smithite (AgAsS2) (C2/c), (001) surface; DFT-r2SCAN; VBM depth below vacuum 5.39 eV
ordered CdTe0.25Se0.25S0.5 (I-42m, tetragonal); DFT-HSE06; computed Eg (direct) 1.59 eV
LaN (lanthanum nitride) (R3m, rhombohedral); DFT-r2SCAN; density 6.77 g/cm^3; cohesive energy 5.89 eV/atom; vs experiment: LaN (Fm-3m): cohesive energy 1205 kJ/mol (heats of formation); LaN (cubic, Fm-3m): density 6.85 g/cm³ (theoretical (fully dense) density)
wakefieldite-(Nd) (neodymium vanadate), temperature: 300; Boltzmann equation in the hybrid HSE06; average κL at room temperature (HSE06, BTE) 8.58 W/(m K); min. principal κL (300 K, BTE, HSE06) 7.80 W/(m K); anisotropy factor κ_lat(max)/κ_lat(min) at room temperature from the BTE with the HSE06 hybrid functional 1.30; average phonon linewidth-to-frequency ratio at room temperature from the Boltzmann transport equation with HSE06 1.80 %; fractional contribution of the wave-like channel to κph at room temperature (BTE, HSE06 force constants) 4.00 %
Lu6FeBi2 (P-62m, hexagonal); r²SCAN+rVV10; magnetization M 0.10 μB per atom
Ba4Sn9Bi3 (R3m); r²SCAN+rVV10; plasma frequency anisotropy ωp,mid/ωp,max along the principal axes 0.63; solar absorptivity of a planar surface 35 %; daylight transmittance at a film thickness of 10 nm 24 %; −ε′/ε″ (1550 nm) 0.24; optical reflectivity at a wavelength of 1550 nm 72 %; reflectivity difference ΔR between polarisations at λ = 1550 nm 16 points
NiIr2 (Immm), (011) surface, no spin; DFT-r2SCAN; surface energy per unit area 2.76 J/m2
orthorhombic germanium(IV) sulfide; HSE06, with r²SCAN's spin-orbit correction; computed photodiode band gap 3.52 eV